Calculated properties

Lu-doped InGaZnO4 (R3m, 11.1% of Ga sites substituted, 1.4×10²¹ cm⁻³), separate Ga and Zn layers, neutral dopants (periodic supercell), pristine r2SCAN lattice, site symmetry C_s; DFT (r2SCAN) (remark: not checked against measurements; the cell's shape limits the site symmetry); mean NN distance d_NN of Lu 2.090 Å; min. NN distance of Lu 2.059 Å; largest first-shell Lu–neighbor separation 2.144 Å; displacement of the Lu atom from its ideal lattice site 0.04 Å; mean nearest-neighbour distance at the substitution site in the pristine host 1.932 Å